optB86b-vdW on r²SCAN geometries run on hexagonal N1 Ta1 [No. 187], Be dopant on a Ta site, rich limits set by the pure elements or spontaneous vacancies, ignoring other compounds (remark: not checked against measurements) finished: defect formation energy of dissolved Be, Ta-rich chemical potentials, bulk Be reference = 3.43 eV, defect formation energy of dissolved Be, N-rich chemical potentials, bulk Be reference = 0.76 eV
G0W0@ωB97X-D3(BJ)//ωB97X-D3(BJ) run on gaseous LaCl3(CO), name: carbonyltrichlorolanthanum (remark: not checked against measurements) finished: electron binding energy of occupied level 7, numbered downward from the highest with degenerate levels taken together = 23.1 eV, electron binding energy of occupied level 8, numbered downward from the highest with degenerate levels taken together = 23.7 eV, electron binding energy of occupied level 9, numbered downward from the highest with degenerate levels taken together = 27.1 eV, electron binding energy of occupied level 10, numbered downward from the highest with degenerate levels taken together = 27.3 eV, electron binding energy of occupied level 11, numbered downward from the highest with degenerate levels taken together = 37.2 eV
HSE06 on r²SCAN geometries run on bulk AlAs (F-43m) in which 3.12% of the aluminum sites are occupied by silicon (impurity density 6.8×10²⁰ cm⁻³), periodic array of neutral dopants, at the undoped r2SCAN lattice, no spin-orbit coupling (remark: this method missed its lab check) finished: Drude effective mass of the dopant-free host with as many conduction electrons, modelled with rigid bands = 0.398 mₑ, unscreened plasma frequency ħω_p (rigid-band model of the undoped host, same electron density) = 1.54 eV
r²SCAN+rVV10//rev-vdW-DF2 run on Cp adsorbed on Al-terminated D023-ZrAl3(110) (remark: the same calculation in rev-vdW-DF2 missed its lab check) finished: formation energy with CH4(g) and H2(g) as reference states = 5.58 eV
PBE0-D3(BJ)/SMD//B3LYP-D4 run on Ge–Ge oxidation by H2SO5(aq) in the Ge(GeH3)3-GeH3 cluster model of Ge, 3 further explicit waters, etchant at 1 mol/L, its parts already together, one-step oxidation (remark: this method missed its lab check) finished: G(reactant complex) − G(separated reactants) at 25 °C = 27.7 kJ/mol, Gibbs energy of the transition state relative to the separated reactants (2 Ge-O bonds form, Ge-Ge breaks, O-O breaks and 2 H transfers, 25 °C) = 124.6 kJ/mol, G(product complex) − G(separated reactants) at 25 °C = -331.1 kJ/mol
LAK on r²SCAN geometries run on a-InZnO (In:Zn = 5:1), O atom (bonded to 4 In; 3.91 Å from the defect) at interstitial H (charge -1; as a hydroxyl; nearest metals Zn at 2.5 Å, Zn at 2.6 Å, In at 2.7 Å, In at 2.7 Å and In at 2.8 Å) (remark: such values missed their lab check; a learned potential made the glass; it may ionize in a larger cell; metals trap two of the electrons, and in HSE06 such forms are almost never as stable as charge +1) finished: ¹⁷O NMR quadrupolar coupling parameter C_Q = 2.28 MHz
rev-vdW-DF2 run on adjacent Nb_Mo–O_Te complex in free-standing monolayer 2H-MoTe2 (remark: such values missed their lab check) finished: (0/+) donor level above the valence band = -0.23 eV, (0/+) donor level below the conduction band = 1.34 eV, absolute (+1/0) transition level (vacuum level = 0) = -5.31 eV, (−/0) acceptor level above the valence band = 0.37 eV, (−/0) acceptor level below the conduction band = 0.74 eV, absolute (0/-1) transition level (vacuum level = 0) = -4.71 eV
r²SCAN with HSE06 band edges run on ScAl7N8 [Cm], interstitial Pd, an ordered alloy (remark: a lower state may be missing; the carriers may be the host's own; a charge may not be stable; a further charge may be stable) finished: maximum stable charge state = 4 e
RPBE on rescaled r²SCAN geometries run on cubic Co1 Si2 [No. 225], cleavage along a (111) plane doped with Ru at Co sites, fluorite-type structure, 2.05 Ru per nm² or 1 per 4 primitive cells of the plane, neutral cell, cut between atomic planes 1.53 Å apart, with Si outermost on both sides (remark: not checked against measurements) finished: change in the work of rigid separation from the pure host value, per ruthenium atom = -0.32 eV, peak cohesive stress in unrelaxed cleavage, approximated by the stress at r2SCAN's peak-stress opening = 24.3 GPa, relative shift of the maximum traction from the pure-crystal value, estimated at the opening of maximum traction in r2SCAN = -3.5 %
a mean-field microkinetic model on RPBE//rev-vdW-DF2 (worse than guessing on published processes) run on thermal ABC-type ALD of Ti5Si3 (A = TiCl4, B = SiHCl3, C = H2) on Si/Ti-terminated Ti5Si3(0001), doses: 10 Pa for 2 s then 100 Pa for 10 s then 100 Pa for 10 s, with 5 s purges (remark: this model missed its lab check; some by-products' volatility is assumed; etching; that may be false, as this functional puts deposition too far uphill) finished: net growth per cycle of silicon at a deposition temperature of 200 °C = -0.74 atoms/nm², net growth per cycle of titanium at a deposition temperature of 200 °C = -1.2 atoms/nm²
ωB97M-V with measured sublimation enthalpies and rev-vdW-DF2's formation energy of the solid run on reaction Ti(N(CH3)2)3Cp(g) + 2 SiHCl3(g) → TiSi(s) + SiCl4(g) + 4 C2H4(g) + 3 HCN(g) + 2 H2(g) + 2 HCl(g) (remark: this method missed its lab check) finished: enthalpy of reaction at 298 K = 7.51 eV
hybrid DFT (HSE06) run on tetragonal P42/nmc HfO2 with Y and V substituting 3.12% and 3.12% of the cations, respectively, stress-free, one quasi-random Hf30YVO64 cell (remark: not checked against measurements; the tetragonal cell is distorted, and is tetragonal only on average; the cell is held, and may deform if free) finished: average high-frequency dielectric constant ε∞ = 4.43
r²SCAN + Kubo-Greenwood on PBEsol geometries run on cubic Mo [No. 229], randomly distributed substitutional Cr on Mo sites, 6.0 per 100 lattice sites, begun with parallel moments, atoms at rest, averaged over directions, two spin channels in parallel (remark: the extrapolation to zero broadening is over 20% unsure; spin mixing could raise it; some moments ended antiparallel, which may not be the lowest order; this functional tends to overestimate metals' moments) finished: ρ0 = 1.3 μΩ·cm, residual electrical resistivity normalized by defect concentration = 0.22 μΩ cm per % of sites
PBEsol on rescaled r²SCAN geometries run on an extra B atom in amorphous Ti35Al15N50, mean over cells, without zero-point energy (remark: not checked against measurements; the glass itself settled at a saddle, which makes this unsure; a cell of the glass isn't fully settled; the settled glass's own saddles weren't calculated, which makes the barrier unsure; for H in metallic glasses such barriers are mostly above the measured ones; a learned potential made the glass) finished: activation energy of permeation per B atom, w.r.t. α-rhombohedral B = 2.34 eV
r²SCAN on HSE06 geometries run on low quartz (SiO2), Zr dopant on a Si site next to a Sn dopant on a Si site, charge +1, spin 1/2, about C1 symmetry, nucleus: Zr with 6 O at 1.89 to 2.74 Å, part of the defect, 2.33 Å from the atom with the most spin (remark: the isotropic part lacks core polarization; in a test radical the isotropic part was over 25% off the all-electron value) finished: axial hyperfine parameter b of ⁹¹Zr (defined by A∥ = a + 2b) = 0.23 MHz
PBEsol on HSE06 geometries run on B4 ZnO, Tc dopant on a Zn site, charge +2, spin 1/2, about Cs symmetry, nucleus: Zn with 4 O at 1.97 to 2.02 Å, 3.42 Å from the atom with the most spin (remark: the ground state is unsure) finished: ⁶⁷Zn electric quadrupole coupling e²qQ/h = 6.90 MHz, integrated spin magnetization in the atom's Voronoi volume = 0.006 electrons